When the gas-phase dissociative ionization e⁻ + MnCp(C2Me2)(CO) → Mn(C2Me2)(CO)⁺ + Cp + 2 e⁻ (C2Me2: 2-butyne) is calculated with B2GP-PLYP-D3(BJ)//ωB97X-D3(BJ) (remark: not checked against measurements; a ground state's spin is unsure; spin-contaminated), the thermochemical threshold at 0 K is 9.13 eV.

When the gas-phase ion-pair formation e⁻ + BCl2(StBu) → BCl2⁻ + StBu⁺ (rearranged) + e⁻ is calculated with CCSD(T)//ωB97X-D3(BJ) (remark: not checked against measurements), the thermochemical threshold at 0 K is 9.43 eV.

We ran r²SCAN-D4//ωB97X-D3(BJ) on the gas-phase dissociative electron attachment e⁻ + PtCl2(tmeda) → PtCl(tmeda)⁻ (rearranged) + Cl (tmeda: tetramethylethylenediamine) (remark: not checked against measurements) and found that its thermochemical threshold at 0 K is 3.08 eV.

When the gas-phase ion-pair formation e⁻ + Ge(allyl)Me3 → Ge(allyl)Me2⁺ + CH3⁻ + e⁻ is calculated with CCSD(T)//ωB97X-D3(BJ) (remark: not checked against measurements), the thermochemical threshold at 0 K is 9.48 eV.

When the gas-phase dissociative ionization e⁻ + NbI5 → NbI4 + I⁺ + 2 e⁻ is calculated with CCSD(T)//ωB97X-D3(BJ) (remark: not checked against measurements; includes a large, rough spin-orbit shift), the thermochemical threshold at 0 K is 11.54 eV.

When the gas-phase dissociative ionization e⁻ + Zr(GeH3)(NMe2)3 → Zr(GeH3)(NMe2)2 + NMe2⁺ (rearranged) + 2 e⁻ is calculated with PBE0-D3(BJ)//ωB97X-D3(BJ) (remark: not checked against measurements), the thermochemical threshold at 0 K is 9.77 eV.

We ran CCSD(T)//ωB97X-D3(BJ) on gas-phase Ni(CO)2(PH3)⁺ production via e⁻ + Ni(CO)3(PH3) → Ni(CO)2(PH3)⁺ + CO + 2e⁻ (remark: not checked against measurements; some of this molecule's thresholds have a large triples correction) and found that its thermochemical threshold at 0 K is 8.84 eV.

We ran B2GP-PLYP-D3(BJ)//ωB97X-D3(BJ) on the gas-phase dissociative ionization e⁻ + MgCp2(NH3) → MgCp(NH3)⁺ + Cp + 2 e⁻ (remark: not checked against measurements) and found that its thermochemical threshold at 0 K is 8.09 eV.

When the gas-phase dissociative electron attachment e⁻ + SeMe(NiPr2) → Se(NiPr2) + CH3⁻ is calculated with ωB97M-V//ωB97X-D3(BJ) (remark: not checked against measurements), the thermochemical threshold at 0 K is 2.08 eV.

When the gas-phase ion-pair formation e⁻ + Sn(iPr)(NMe2)2 → Sn(iPr)(NMe2)⁻ + NMe2⁺ (rearranged) + e⁻ is calculated with PBE0-D3(BJ)//ωB97X-D3(BJ) (remark: not checked against measurements), the thermochemical threshold at 0 K is 6.38 eV.

We ran PBE0-D3(BJ)//ωB97X-D3(BJ) on the gas-phase ion-pair formation e⁻ + Ti(CH2tBu)Cl3 → Ti(CH2tBu)Cl2⁺ (rearranged) + Cl⁻ + e⁻ (remark: not checked against measurements) and found that its thermochemical threshold at 0 K is 7.60 eV.

We ran ωB97M-V//ωB97X-D3(BJ) on the gas-phase dissociative ionization e⁻ + MnCp(CO)(CNMe) → MnCp(CO)⁺ + CNMe + 2 e⁻ (CNMe: methyl isocyanide) (remark: not checked against measurements; a ground state's spin is unsure) and found that its thermochemical threshold at 0 K is 7.14 eV.

We ran CCSD(T)//ωB97X-D3(BJ) on the gas-phase dissociative ionization e⁻ + SiCpF3 → SiCpF2 + F⁺ + 2 e⁻ (remark: not checked against measurements) and found that its thermochemical threshold at 0 K is 24.36 eV.

When the gas-phase dissociative ionization e⁻ + FeCpMe(CO)2 → FeCp(CO)2 + CH3⁺ + 2 e⁻ is calculated with PBE0-D3(BJ)//ωB97X-D3(BJ) (remark: not checked against measurements), the thermochemical threshold at 0 K is 11.68 eV.

We ran r²SCAN-D4//ωB97X-D3(BJ) on the gas-phase dissociative ionization e⁻ + SbH2(OSiMe3) → SbH2 + OSiMe3⁺ (rearranged) + 2 e⁻ (remark: not checked against measurements) and found that its thermochemical threshold at 0 K is 9.34 eV.

When the gas-phase dissociative ionization e⁻ + BMe(NMe2) → BMe + NMe2⁺ (rearranged) + 2 e⁻ is calculated with B2GP-PLYP-D3(BJ)//ωB97X-D3(BJ) (remark: not checked against measurements), the thermochemical threshold at 0 K is 9.95 eV.

We ran r²SCAN-D4//ωB97X-D3(BJ) on the gas-phase dissociative ionization e⁻ + Ti(vinyl)(NMe2)3 → Ti(NMe2)3⁺ + C2H3 + 2 e⁻ (remark: not checked against measurements) and found that its thermochemical threshold at 0 K is 8.50 eV.

When the gas-phase ion-pair formation e⁻ + MoO2(NH2)(iPr-amd) → MoO2(NH2)⁻ + iPr-amd⁺ (rearranged) + e⁻ (iPr-amd: N,N'-diisopropylacetamidinato) is calculated with B2GP-PLYP-D3(BJ)//ωB97X-D3(BJ) (remark: not checked against measurements), the thermochemical threshold at 0 K is 8.04 eV.

When the gas-phase dissociative ionization e⁻ + Ru(NH2)(hfac)(CO)2 → Ru(NH2)(hfac)(CO) + CO⁺ + 2 e⁻ (hfac: hexafluoroacetylacetonato) is calculated with r²SCAN-D4//ωB97X-D3(BJ) (remark: not checked against measurements; a ground state's spin is unsure), the thermochemical threshold at 0 K is 15.64 eV.

When the gas-phase dissociative electron attachment e⁻ + YCp2Br → YCpBr⁻ + Cp is calculated with r²SCAN-D4//ωB97X-D3(BJ) (remark: not checked against measurements), the thermochemical threshold at 0 K is 3.49 eV.

We ran ωB97M-V//ωB97X-D3(BJ) on the electron-induced ion-pair dissociation of gaseous WF5(NiPr2) into the WF5⁻ anion and a rearranged NiPr2⁺ cation (remark: not checked against measurements) and found that its thermochemical threshold at 0 K is 5.15 eV.

When the gas-phase DEA channel Mo(CO)3(PH3) + e⁻ → Mo(CO)3⁻ + PH3 is calculated with CCSD(T)//ωB97X-D3(BJ) (remark: not checked against measurements), the thermochemical threshold at 0 K is -0.08 eV.

When the gas-phase ion-pair formation e⁻ + SbMe2(OiPr) → SbMe(OiPr)⁺ + CH3⁻ + e⁻ is calculated with CCSD(T)//ωB97X-D3(BJ) (remark: not checked against measurements), the thermochemical threshold at 0 K is 9.47 eV.

When dissociative ionization of gaseous Fe(C6H6)(C4H6) by electron impact to give Fe(C4H6) + C6H6⁺ + 2 e⁻ (ligand: butadiene) is calculated with ωB97M-V//ωB97X-D3(BJ) (remark: not checked against measurements; the double hybrid and the other functionals disagree), the thermochemical threshold at 0 K is 10.73 eV.